First-principles data

1. pristine Ta(110), B atom (in BCl; bonded to Cl, and to 4 Ta of the surface) of reacted BCl3 (split into BCl (on Ta) and 2 × Cl (on Ta)), surface coverage 0.81 nm⁻²: RPBE ΔSCF on r²SCAN+rVV10 geometries (remark: its lab check passed, but had no case like this; other products may be lower) EB(B 1s) (EF = 0, calibrated to one experimental line) 188.46 eV